Simulation summary

GGA-PBEsol run on Zr4TiGa (P4/mmm) finished: N(E) within ~0.2 eV of E_F = 1.102 states/eV per atom, G_Hill = 35.00 GPa, Young's modulus (Voigt–Reuss–Hill average) = 94.60 GPa, elastic constant C11 = 158.5 GPa, elastic constant C12 = 63.68 GPa, elastic constant C13 = 94.14 GPa
GGA-PBEsol run on VHf2NbC4 (Cmmm), same cell size and shape as VTa2NbC4 finished: N(E) within ~0.2 eV of E_F = 0.367 states/eV per atom
HISS run on ordered Ta0.5Nb1.5Ni (Amm2), (100) biaxial strain, ε = -0.8% finished: N(E) within ~0.2 eV of E_F = 0.599 states/eV per atom, strain energy E_s = 1.092 meV per atom, half-trace of the in-plane stress tensor (compression negative) = -1.444 GPa
DFT-LDA run on Ir2NiGa (P4/mmm) finished: N(E) within ~0.2 eV of E_F = 0.764 states/eV per atom, mean Fermi speed = 3.414 10⁵ m/s
HSE03 run on WTaNbMo3 (Cmm2) finished: N(E) within ~0.2 eV of E_F = 0.445 states/eV per atom
r²SCAN run on Mg3Y2Hf (P4/mmm) finished: N(E) within ~0.2 eV of E_F = 0.900 states/eV per atom, free-carrier plasma energy averaged over all directions = 2.276 eV, bare in-plane plasma frequency ω_p,ab = 2.470 eV, intraband plasma frequency ω_p (E ∥ c) = 1.826 eV, direction-averaged resistivity scaling figure of merit (ρ_0λ) = 26.42 10⁻¹⁶ Ω m², ρλ figure of merit for basal-plane transport = 22.23 10⁻¹⁶ Ω m²
HSE run on ZrRhAl2 (P4/mmm) finished: N(E) within ~0.2 eV of E_F = 0.506 states/eV per atom, mean Fermi speed = 5.206 10⁵ m/s
optB86b-vdW run on Hg2Cu3S5 (R3m) finished: N(E) within ~0.2 eV of E_F = 0.668 states/eV per atom
N12-SX run on LaCoAl5 (P4/mmm) finished: N(E) within ~0.2 eV of E_F = 0.210 states/eV per atom
DFT-LDA run on TiGaAl (P-6m2) finished: N(E) within ~0.2 eV of E_F = 1.013 states/eV per atom, mean Fermi speed = 2.435 10⁵ m/s
OFR2 run on LaPdGe2Si (I4mm), (100) biaxial strain, ε = -2% finished: N(E) within ~0.2 eV of E_F = 0.276 states/eV per atom, half-trace of the in-plane stress tensor (compression negative) = -3.297 GPa
HSE12s run on ZrSi2 (zirconium disilicide) (Cmmm) finished: N(E) within ~0.2 eV of E_F = 0.261 states/eV per atom